DFT results

With r²SCAN+U, we obtain for Na2Ti3Cl8 (space group C2/m) a Na-site Vzz of -0.46 ×10²¹ V/m², a quadrupole asymmetry parameter for sodium of 0.14, a magnitude of the Na quadrupole coupling constant of 1.17 MHz and a highest Na NQR frequency of 0.585 MHz.